{"formula": "anatase polymorph of TiO2", "case": "(001) film at +2% biaxial strain, space group I41/amd, the ideal anatase cell's axes a ≤ b", "xc": "PBEsol on r2SCAN+rVV10 geometries", "remark": "not checked against measurements", "mean Born effective charge of Ti along a [e]": 6.49, "mean Born effective charge of Ti along b [e]": 6.49, "mean Born effective charge of Ti along c [e]": 5.88, "mean Born effective charge of O along a [e]": -3.24, "mean Born effective charge of O along b [e]": -3.24, "mean Born effective charge of O along c [e]": -2.94}
{"formula": "splitting of an adsorbed C2H6 molecule into 2 CH3 adspecies on Al/Sc-terminated Al3Sc(111)", "xc": "RPBE//rev-vdW-DF2", "remark": "not checked against measurements", "reaction energy (each species adsorbed separately) [eV]": 0.49}
{"formula": "otherwise H-covered Si(001)-(2×1) with SB steps (rebonded)", "case": "reaction AsH3(g) → AsH2* + H* (dissociative adsorption) at two neighbouring rebonded atoms at a step's foot (bare Si and bare Si), 4.73 nm² cell", "xc": "RPBE//r2SCAN+rVV10", "remark": "not checked against measurements", "adsorption energy before reaction (negative if bound) [eV]": -0.36, "reaction energy (from the separated reactants to the product) [eV]": -2.29}
{"formula": "tetragonal polymorph of HfO2 (P42/nmc) with cerium replacing 6.25% of the host cations", "case": "stress-free, one quasi-random Hf30Ce2O64 cell", "xc": "PBEsol", "remark": "the same calculation in r2SCAN+rVV10 missed its lab check", "energy relative to the polar Pca21 phase [meV per formula unit]": 60.2}
{"formula": "bare TiN(100)", "case": "reaction InCp → In* + C5H5* (InCp = (cyclopentadienyl)indium), 1.16 nm² cell", "xc": "rev-vdW-DF2//r2SCAN+rVV10", "remark": "not checked against measurements", "reaction energy (from the separated reactants to the adsorbed products) [eV]": -0.99}
{"formula": "the gas-phase dissociative electron attachment e⁻ + InHI2 → InI2⁻ + H", "xc": "ωB97M-V//ωB97X-D3(BJ)", "remark": "not checked against measurements", "thermochemical threshold energy at 0 K [eV]": -0.56}
{"formula": "Mg-doped polar orthorhombic ZrO2 (Pca2₁) with Mg on 9.38% of cation sites and charge-compensating vacancies on 4.69% of O sites", "case": "stress-free, one quasi-random Zr29Mg3O61 cell, uniform polarization reversal with oxygen crossing the cation planes, through Pbcm", "xc": "r2SCAN+rVV10", "remark": "not checked against measurements; a more distorted form of the stress-free polar phase is lower", "switching barrier [meV per formula unit]": 142.1, "energy of the reversed state relative to the start, with the dopants left in place [meV per formula unit]": 32.3, "spontaneous polarization (half the charge switched along c) [μC/cm²]": 73.0}
{"formula": "reaction BC* → B* + C* on Si-terminated tetragonal MoSi2(112)", "xc": "RPBE//rev-vdW-DF2", "remark": "the saddle has no imaginary mode on a rigid slab; the surface itself rearranges", "activation barrier from the adsorbed reactant [eV]": 1.92}
{"formula": "capacitor at V = 0 (film: wurtzite AlN (0001), both electrodes: VN (111) with V termination)", "case": "8 cation planes thick, rock-salt VN strained to fit the film, abrupt single-domain model", "xc": "PBEsol on r2SCAN+rVV10 geometries", "remark": "the same calculation in r2SCAN+rVV10 missed its lab check; the electrode is strained by up to 5.6%; an electrode reconstructed; includes any change in the interface's bonding", "change in the electron barrier on polarization switching (pointing away from the electrode minus toward it) [eV]": -1.22}
{"formula": "amorphous In-Zn oxide (In:Zn = 1:3)", "case": "In atom (neighbours O at 2.08, 2.09, 2.15, 2.16 and 2.33 Å; nearest metal Zn at 3.11 Å; 3.46 Å from the defect) at interstitial H (charge 0; as H on metal; nearest metals Zn at 1.7 Å, Zn at 1.8 Å, Zn at 2.5 Å, Zn at 2.8 Å and Zn at 2.8 Å)", "xc": "HSE06 on r2SCAN geometries", "remark": "a learned potential made the glass; the structure isn't a minimum in HSE06; this form is never the stable one in HSE06", "net s spin on the atom (in its PAW sphere) [electrons]": -0.001, "net p spin on the atom (in its PAW sphere) [electrons]": -0.001, "net d spin on the atom (in its PAW sphere) [electrons]": 0.000}
{"formula": "CH2CHCHCHO* dissociation to CH2CHCHCO* + H* at the (0001) surface of ruthenium", "xc": "rev-vdW-DF2", "remark": "this method missed its lab check", "activation barrier from the adsorbed reactant [eV]": 0.23}
{"formula": "Hf(NMe2)4 adsorbed on fluorinated β-Ga2O3(010), with 2.9 terminal F and 8.7 bridging F per nm²", "case": "coverage 0.73 per nm², intact", "xc": "rev-vdW-DF2//r2SCAN+rVV10", "remark": "not checked against measurements; the surface is metastable, as it has a lower form; a bond of the surface opens", "adsorption energy (negative if bound) [eV]": -3.36}
{"formula": "reaction AlH(iPr-amd)* → AlH* + iPr-amd* on Al-terminated θ-CuAl2(001)", "case": "iPr-amd: N,N'-diisopropylacetamidinate", "xc": "harmonic transition-state theory on RPBE//rev-vdW-DF2", "remark": "the saddle has no imaginary mode on a rigid slab", "log10 of the forward rate constant in s⁻¹ (200 °C)": 1.0, "log10 of the forward rate constant in s⁻¹ (300 °C)": 3.1, "log10 of the forward rate constant in s⁻¹ (400 °C)": 4.7, "log10 of the backward rate constant in s⁻¹ (300 °C, per site at unit coverages)": -1.9}
{"formula": "zinc-blende Si0.5Ge0.5", "sg": "#216", "case": "Fe substitutional on Si, an ordered alloy, net spin 4 μB at charge 0 and 5 μB at charge -1", "xc": "HISS", "remark": "the spin is unsure; such barriers missed their lab check, and real ones can be far lower", "Marcus capture barrier (hole capture at charge -1) [eV]": 0.15}
{"formula": "electron-attachment-induced cleavage of vapor-phase COS into neutral CO and the atomic sulfur anion", "xc": "PBE0-D3(BJ)//ωB97X-D3(BJ)", "remark": "not checked against measurements", "thermochemical threshold energy at 0 K [eV]": 1.43}
{"formula": "monoclinic P21/c ZrO2 with 3.12% cation-site Sr doping and 1.56% of O sites vacant for charge compensation", "case": "clamped to the polar phase's (001) plane at -2% biaxial strain, in its own lowest orientation, one quasi-random Zr31SrO63 cell", "xc": "PBEsol", "remark": "not checked against measurements", "mean static permittivity (at fixed strain)": 19.7, "static permittivity normal to the film (at fixed strain, with its long axis along the film's normal and its twofold axis in the film's plane)": 16.8, "mean optical permittivity": 5.28, "lowest principal static permittivity (at fixed strain)": 16.6, "middle principal static permittivity (at fixed strain)": 20.8, "highest principal static permittivity (at fixed strain)": 21.8}